Calculated properties

crystal	space group	system	functional	remark	result
CdZnS2	P3m1	-	HISS	-	calculated direct gap E<sub>g</sub>,dir 2.829 eV
HfZrS<sub>4</sub>	P2/m	-1% uniaxial strain along [010]	optB88-vdW	-	calculated bandgap 1.0 eV
half-Heusler YPdSb	-	-2.4% biaxial strain in the (001) plane	optB86b-vdW	doubtful: the gap is so narrow that the bands may be crossed or inverted	calculated direct gap E<sub>g</sub>,dir 0.987 eV
Hf<sub>4</sub>GeC<sub>2</sub>P	P-6m2	-	LAK	-	V/N 16 Å3/atom
In<sub>2</sub>Al<sub>3</sub>GaP<sub>4</sub>Sb<sub>2</sub>	Cm	-	rSCAN	doubtful: it includes the strain energy of another functional's geometry	ΔH<sub>mix</sub> relative to InGa<sub>2</sub>P<sub>2</sub>Sb (Cm) and InAl<sub>2</sub>P<sub>2</sub>Sb (Cm) 1.597 meV per atom
ZrAl<sub>2</sub>	P6/mmm	-	SevenNet-0 (machine-learned potential)	-	highest zone-center phonon frequency of the computed cell 336.6 cm^-1
Mg<sub>5</sub>SSe<sub>4</sub>	Immm	-	GGA-PBEsol	doubtful	electron effective mass 0.29 m0
Pb<sub>5</sub>Sn<sub>3</sub>Se<sub>8</sub>	R-3m	-	r²SCAN	-	E<sub>f</sub> -0.6 eV/atom
MgN<sub>6</sub>	Fddd	-	r²SCAN	doubtful: two programs disagree under PBEsol	c lattice constant 15.65 Å
NbVMn<sub>2</sub>	Fm-3m	-	r²SCAN	doubtful: a missing or small moment may come from starting with too little spin, or none	V/N 13 Å3/atom
ScGe2NbO6	Amm2	-	GW (G0W0@PBE)	-	calculated direct gap E<sub>g</sub>,dir 4.657 eV
Cs<sub>2</sub>RbKCl<sub>3</sub>F	Pm	-	PBEsol+D3(BJ)	-	electron effective mass 0.42 m0
SrZrO<sub>2</sub>Te	P4mm	-	r²SCAN	-	electron effective mass 0.42 m0
Sc<sub>3</sub>Co<sub>6</sub>CdIn<sub>2</sub>	C2/m	-	PET-OMat-S (machine-learned potential)	-	shear sound speed (polycrystalline) 2.670 km/s; θ<sub>D</sub> from the mean sound velocity 360.8 K
CdZn<sub>5</sub>STe<sub>2</sub>Se<sub>3</sub>	Cm	-	GGA-PBEsol	-	V/N 24 Å3/atom
Ba<sub>2</sub>InAsO<sub>6</sub>	Fm-3m	-	SevenNet-0 (machine-learned potential)	without LO-TO splitting	highest optical phonon frequency at Γ 666 cm^-1